Simulation summary

Hf2OsIn (P4/mmm)
functional: LDA
volume: 19 Å³ per atom

Mg7Se5Te2 (R3m)
functional: GGA-PBEsol
hole mass (harmonic mean over directions): 0.510 m_e

CrPt7 (I4/mmm), under uniaxial strain of +3% in the [001] direction
functional: r²SCAN
mean transverse strain: -1.032 %

C4H5Br3O3 (P-1), at 6 GPa
functional: r2SCAN+D3(BJ)
calculated smallest direct gap: 3.451 eV

C4H7BrINTe2 (Cc), at 6 GPa
functional: LDA
hole mass (harmonic mean over directions): 1.691 m_e

Lu2Cu2S5 (P42/m)
functional: PET-OMat-S (machine-learned potential)
elastic constant C11: 96.75 GPa
elastic constant C12: 65.37 GPa
elastic constant C13: 40.65 GPa
elastic constant C33: 170.2 GPa
elastic constant C44: -70.83 GPa

PdO2F2 (P-1), under biaxial strain of +2.4% in the (100) plane, other dimensions fixed
functional: rev-vdW-DF2
energy relative to the unstrained cell: 3.693 meV/atom
mean in-plane stress, positive in tension: 2.601 GPa

RuAg2Cu3 (P3m1)
functional: GGA-PBEsol
magnetic moment: 0.1 μB per atom

RbICl2 (P63/mmc)
functional: r²SCAN
electron effective mass: 1.07 electron masses

Sn5S3Se2 (Immm)
functional: HSE
remark: doubtful: it includes the strain energy of another functional's geometry
formation energy: -0.4 eV per atom

IrAl8 (I4/mmm)
functional: TASK
density of states within about 0.2 eV of the Fermi level: 0.383 states/eV per atom

La2Cu2O5 (Pbam), +1.2% biaxial strain in the (001) plane
functional: BEEF-vdW
density of states within about 0.4 eV of the Fermi level: 0.250 states/eV per atom

Ni4InSn2Sb (I4/mmm)
functional: r²SCAN
lowest optical phonon at the zone centre (negative if imaginary): -129.3 cm⁻¹

CuAs2O6 (P-1), constrained to the CuV2O6 lattice
functional: GGA-PBEsol
electron effective mass: 1.02 electron masses

Sn3Ge3S2Te4 (Pm)
functional: MACE-MPA-0 (machine-learned potential)
remark: without LO-TO splitting
highest zone-center phonon: 207 cm⁻¹

YNiCuZn (R3m), uniaxial ε_[11-20] = +2%, ε⊥ = 0
functional: SOGGA11
density of states within about 0.2 eV of the Fermi level: 0.618 states/eV per atom
mean Fermi velocity: 4.885 10⁵ m/s
energy relative to the unstrained cell: 2.231 meV/atom
uniaxial stress, positive in tension: 2.568 GPa